Neutral antisite Zr on the Ti sublattice (Zr_Ti) in ZrTi₂N₃ (P3̄m1) (24 atoms/cell) was studied in DFT (r2SCAN), where its density of states within about 0.4 eV of the Fermi energy equals 0.366 states/eV per atom.
BaPbNb₂O₆ (P4/mmm) was studied in DFT (PBEsol), where its density of states within about 0.4 eV of the Fermi energy equals 0.287 states/eV per atom.
Within DFT (PBE), Co substituting for Cu (site 3 of 3) in eta2-AlCu (C2/m) (1 in 15) is found to have a density of states within about 0.4 eV of the Fermi energy of 0.226 states/eV per atom.
WV₃O₈ (Pmm2) was studied in DFT (r2SCAN), where its density of states within about 0.4 eV of the Fermi energy equals 0.293 states/eV per atom, its spin polarization around the Fermi energy equals 60.67 % and its maximum local spin moment equals 1.538 Bohr magnetons.
Within optB88-vdW, NbMoS₄ (P6̄m2) is found to have a density of states within about 0.4 eV of the Fermi energy of 0.366 states/eV per atom.
Within DFT (PBEsol), Mn replacing In (Mn_In) in Hf₃InN₄ (Pm3̄m) (site fraction 1/4) is found to have a density of states within about 0.4 eV of the Fermi energy of 0.244 states/eV per atom, a spin polarization around the Fermi energy of -15.24 %, a net μ_spin per cell of 4.218 Bohr magnetons and a maximum local spin moment of 3.529 Bohr magnetons.
Within PW91, Ti2HfCN2 (P3m1) is found to have a density of states within about 0.4 eV of the Fermi energy of 0.345 states/eV per atom.
Within DFT (PBEsol), Hf₂VC₃ (P2/m) is found to have a density of states within about 0.4 eV of the Fermi energy of 0.346 states/eV per atom.
TaNbVC₂N (Pm) was studied in SCAN, where its density of states within about 0.4 eV of the Fermi energy equals 0.434 states/eV per atom.
Hf2NP (R-3m) was studied in DFT (PBE), where its density of states within about 0.4 eV of the Fermi energy equals 0.256 states/eV per atom.
Ag substituting for Cu (3-fold site) in covellite CuS (P63/mmc) (4.17% Ag) was studied in DFT (PBE), where its density of states within about 0.4 eV of the Fermi energy equals 0.311 states/eV per atom.
Within DFT (r2SCAN), O replacing N (O_N) in Zr₂N (P4₂/mnm) (x_O = 12.5%) is found to have a density of states within about 0.4 eV of the Fermi energy of 0.453 states/eV per atom.